First-principles data

Q: What does r2SCAN+rVV10 give for wulfenite (PbMoO4) (I4_1/a, #88)?
A: The density is 6.92 g/cm³, the energy above competing phases is -95 meV/atom and the cohesive energy is 5.42 eV/atom.
In the lab, it shows a density of 6.95 g/cm³ (X-ray density).

Q: What does r2SCAN+rVV10 give for orthorhombic LaNdTe3 (Pnma, #62)?
A: The density is 6.62 g/cm³ and the energy above competing phases is 4 meV/atom.